Simulation summary

Ga3AsSb2 [I-4m2] by r2SCAN -> lattice constant a 4.235 Å, lattice constant c 17.89 Å, density 5.459 g/cm³, mean distance to the nearest neighbour 2.572 Å, shortest distance between two atoms 2.514 Å
NbTiGe2Si2 [C2], (1 0 0) face, slab thickness = 6.4 Å by PBE -> density of states within about 0.2 eV of the Fermi level 0.556 states/eV per atom
Ga2CO [P3m1], (11-20) surface, 5.0 Å film by PBE (remark: doubtful) -> density of states within about 0.2 eV of the Fermi level 0.176 states/eV per atom
Pb2AuCu3Zr3 [P-62m] by PBEsol -> formation energy -0.20 eV/atom
Ga3AlN4 [P-43m], neutral Ga-on-Al antisite, 32-atom cell by PBEsol -> mean outward shift of the defect site's first shell of neighbours 0.048 Å, largest shift of a host atom 0.048 Å
Sn3H, sheet, H → F in the outermost H layer by PBEsol (remark: doubtful: the k-points may have missed a band edge, or a crossing of bands) -> electron affinity 6.78 eV
GaIn2P3 [Imm2], (1 0 0) face, slab thickness = 4.0 Å by LDA -> electron affinity 3.93 eV
LiKTe [P4/nmm], Ni_Li, doped at 1 in 8, biaxially strained by +1.5% in the (001) plane by PBEsol -> net spin moment of the cell 0.999 μB, largest spin moment on one atom 0.746 μB
Zn3MgO4 [Cm], Mn_Zn (site 3 of 3), 1 of 18 replaced by LDA -> net spin moment of the cell 4.952 μB, largest spin moment on one atom 4.585 μB
Li4C2PN3 [Amm2] by r2SCAN (remark: doubtful: it includes the strain energy of another functional's geometry) -> formation energy -0.58 eV/atom
Al3CuHf2 [Cm], (0 1 0) face, slab thickness = 6.4 Å by PBEsol -> mean distance to the nearest neighbour 2.605 Å, distance between the film's outermost nuclei 4.640 Å, shortest distance between two atoms 2.381 Å
D022-Ga3Ti [I4/mmm] by PBEsol -> density of states within about 0.2 eV of the Fermi level 0.373 states/eV per atom, mean Fermi velocity 5.406 10⁵ m/s
Ti2CSn MAX phase, Ti_Sn^{0}, supercell size: 32 atoms by LAK -> density of states within about 0.4 eV of the Fermi level 0.481 states/eV per atom
B4 MgSe, (10-10) face, slab thickness = 7.3 Å by PBEsol -> calculated band gap 2.72 eV; vs measured: bulk MgSe (zincblende, F-43m): band gap = 4.0 eV
GeBiSbTe4 [Pm], sheet, 1 layer by rev-vdW-DF2 -> calculated band gap 0.36 eV; vs measured: bulk GeBiSbTe4 (trigonal, R-3m): band gap = 0.2 eV
Al5BN4P2 [P3m1], S_P (3-fold site), 1 of 8 replaced by LDA -> density of states within about 0.4 eV of the Fermi level 0.161 states/eV per atom
Ge2N2O [Cc], (0 1 0) face, slab thickness = 8.1 Å by PBEsol -> electron affinity 4.79 eV
CdZn2Te3 [P3m1], neutral Cd-on-Zn antisite (site 1 of 2), 24-atom cell by r2SCAN -> calculated widest gap near the Fermi level 1.375 eV, calculated gap between filled and empty levels 1.375 eV
BiSbSTe2 [R3m] by LDA -> formation energy -0.20 eV/atom
WNbS2Se2 [P-6m2] by LDA (remark: doubtful) -> density of states within about 0.4 eV of the Fermi level 0.415 states/eV per atom
skippenite (Bi2Se2Te) [R-3m], sheet, 1-layer-thick film by HSE06@PBE -> electron affinity 4.50 eV
vacancy-ordered double perovskite PtCs2I6, Ga_Pt, 1 of 4 replaced by r2SCAN+rVV10 (remark: doubtful: it includes the strain energy of another functional's geometry) -> substitution energy -0.40 eV
InTeI [P2_1/c], sheet, 1-layer-thick film by revPBE+D3(BJ) -> mean electron effective mass 1.30 m_e
ilmenite-type MgSnO3 [R-3] by PBEsol -> calculated widest gap near the Fermi level 2.739 eV, calculated gap between filled and empty levels 2.739 eV; vs measured: MgSnO3 (phase not stated): optical gap = 3.38 eV (film, direct allowed, spray-deposited from 1:1 Mg:Sn solution, annealed at 500 C, Tauc plot)